Simulation summary

CoInSn (space group F-43m, cubic) by LDA → heat of formation -0.10 eV per atom
AgCu3Au3In (space group P-6m2, hexagonal), 3 GPa by PBEsol → average volume per atom 15.2 Å3/atom
Mn4FeRu3Ni4Ga4 (space group P-43m, cubic) by BEEF-vdW (remark: doubtful: it includes the strain energy of another functional's geometry) → heat of formation -0.23 eV per atom
Zr2Rh (space group I4/mmm, tetragonal) by RPA@r²SCAN → heat of formation -0.57 eV per atom
Sc3Pd2Al4 (space group P-6), on the lattice of Sc3Pd2In4 by LAK → density of states within about 0.2 eV of the Fermi energy 0.354 states/eV per atom
C6H6N4O2 (space group P-1, triclinic), under biaxial strain of +3% in the (001) plane, other dimensions fixed by r2SCAN → computed minimum vertical band gap 2.856 eV
YPt2Sn2 (space group I4/mmm, tetragonal) by r²SCAN+SOC → density of states within about 0.2 eV of the Fermi energy 0.480 states/eV per atom
Ba2SnSe2S2 (space group P21/m, monoclinic) by PBEsol → average volume per atom 30.4 Å3/atom
Cs2NaScCl6 double perovskite, -2% (001) biaxial strain by PET-MAD-S 1.6 (machine-learned potential) → average volume per atom 28.0 Å3/atom
C2N2O6S2 (space group C2/c, monoclinic), 1.5 GPa by HSE06+D3(BJ) (remark: doubtful) → directionally averaged hole effective mass (harmonic mean) 7.538 m_e
Ti3Co5Al2 (space group P4/mmm, tetragonal), under biaxial strain of +2.4% in the (001) plane, other dimensions fixed by PBEsol → density of states within about 0.2 eV of the Fermi energy 0.738 states/eV per atom, spin polarization near the Fermi level 22.39 %, max. atomic spin moment ms 0.973 Bohr magnetons, magnetocrystalline anisotropy energy (MAE, easy axis positive) -0.001 meV per atom, magnetocrystalline anisotropy energy per unit volume (positive values favor an easy axis) -0.014 MJ/m³, orbital moment of the most magnetic element 0.021 Bohr magnetons
NbS2 (space group P42/mnm, tetragonal) by PBEsol+DMFT → computed energy gap 0.00 eV [lab value: NbS2 (phase not stated): band gap = 0 eV (a metal, no gap)]